According to one-shot HSE06 on r²SCAN+rVV10 orbitals and geometries, a free-standing (101) slab of polar orthorhombic (Pca21) ZrO₂ with 8 cation layers (polar axis c, with 2 H2O taken up on each face per 37 Å² cell) (remark: not checked against measurements) has a parent-crystal ΔE vs. bulk monoclinic (P21/c) of 62.4 meV per cation.
At the r²SCAN+rVV10 level, a free-standing (001) slab of polar orthorhombic (Pca21) Hf₀.₅Zr₀.₅O₂ with 6 cation layers (polar axis c, Hf and Zr in alternate planes, 1×2 cell, with 3 × (OH⁻ added on the positive face and H⁺ added on the negative face) per 53 Å² cell) (remark: not checked against measurements) shows a parent-crystal ΔE vs. bulk monoclinic (P21/c) of 39.3 meV per cation.
At the one-shot HSE06 on r²SCAN+rVV10 orbitals and geometries level, a free-standing (011) slab of polar orthorhombic (Pca21) HfO₂ with 8 cation layers (polar axis c, with 1 × (O added as a peroxide) on each face per 37 Å² cell) (remark: not checked against measurements) shows a parent-crystal ΔE vs. bulk monoclinic (P21/c) of 71.9 meV per cation.